Calculated properties

We ran r2SCAN+rVV10 on CsCuMnSe2 [Cmme] and found that its net spin moment is 0.00 Bohr magnetons per atom.
When SrPdCuZn [R3m] is calculated with r²SCAN, the ΔEf is -0.41 eV/atom.
We ran r²SCAN on Zr4AgAuN2 [Amm2] and found that its compression modulus is 165 GPa.
When ScMgSn [I4/mmm] is calculated with r²SCAN, the V/N is 22.9 A^3/atom.
When Cs2UI4Cl2 [C2/m] is calculated with HSE, the computed smallest direct gap is 2.55 eV.
We ran r²SCAN on ScFeIr [Imma] and found that its saturation magnetisation μ_0M_s is 0.63 T and its spin polarisation at the Fermi level is -10 %.
When CuAsTeO6 [P-31c] is calculated with r2SCAN+U, the net spin moment is 0.00 Bohr magnetons per atom.
We ran r²SCAN on LiNb3O8 [Cm] and found that its electron DOS effective mass is 14 m₀, its effective conduction band density of states (300 K) is 1.4e+21 cm⁻³, its energy difference between the first and second conduction bands is 0.38 eV, its mh is 5.7 m₀, its density of states effective mass of holes is 12 m₀ and its hole effective density of states (Nv) at 300 K is 1.1e+21 cm⁻³.
We ran r²SCAN on CsSrTaO4 [P21/m] and found that its E_above_hull is 101 meV/atom, its cohesive energy of the solid is 5.99 eV/atom, its density is 4.91 g/cc and its formation energy per atom including spin-orbit coupling is -2.872 eV/atom.
We ran r²SCAN on Mg3Ni2Sn [Fd-3m] and found that its Ni–Sn nearest-neighbor distance is 2.57 Å and its Mg–Ni nearest-neighbor distance is 2.74 Å.
We ran r²SCAN on EuAuIn4 [Cmcm] and found that its Vzz at the Eu nucleus is 7.43 ×10²¹ V/m², its Eu-site field-gradient asymmetry parameter is 0.03, its Eu quadrupolar coupling constant CQ (absolute value) is 162 MHz and its maximum europium nuclear quadrupole resonance (NQR) frequency is 48.7 MHz.
When YNi4Al8 [I4/mmm] is calculated with r²SCAN, the Ni–Al nearest-neighbor distance is 2.49 Å and the Y–Al nearest-neighbor distance is 2.94 Å.